Calculated properties

Q: What does r2SCAN give for Rh2IrZn9 [P-1, no. 2]?
A: The number of 4d electrons per rhodium atom in filled states is 8.8, the normalized first moment of the occupied Rh 4d projected density of states about EF is -2.28 eV, the number of 5d electrons per iridium atom in filled states is 8.6, the normalized first moment of the occupied Ir 5d projected density of states about EF is -2.66 eV, the number of 3d electrons per zinc atom in filled states is 10 and the normalized first moment of the occupied Zn 3d projected density of states about EF is -7.56 eV.

Task: estimate the r²SCAN+rVV10 result for K2AgLaBr6 [P21/c].
Answer: number of 3p electrons per potassium atom in filled states 6.0, potassium 3p band centre (filled states only, valence band top at zero) -12.42 eV, number of 4d electrons per silver atom in filled states 9.9, silver 4d band centre (filled states only, valence band top at zero) -1.78 eV, number of 5d electrons per lanthanum atom in filled states 1.7 and number of 4f electrons per lanthanum atom in filled states 0.2

Task: estimate the r²SCAN+rVV10 result for C16H16HgN2O8S2 [P-1, no. 2].
Answer: number of 2p electrons per nitrogen atom in filled states 1.8, nitrogen 2p band centre (filled states only, valence band top at zero) -7.73 eV, number of 1s electrons per hydrogen atom in filled states 0.7, hydrogen 1s band centre (filled states only, valence band top at zero) -5.66 eV, number of 5d electrons per mercury atom in filled states 9.9 and mercury 5d band centre (filled states only, valence band top at zero) -5.67 eV

Q: What does r²SCAN+rVV10 give for HgIn6Te4 [P-1]?
A: The number of 5d electrons per mercury atom in filled states is 9.9, the normalized first moment of the occupied Hg 5d projected density of states about EF is -7.44 eV, the number of 5s electrons per indium atom in filled states is 1.5, the normalized first moment of the occupied In 5s projected density of states about EF is -4.52 eV, the number of 5p electrons per indium atom in filled states is 1.6 and the number of 5s electrons per tellurium atom in filled states is 1.7.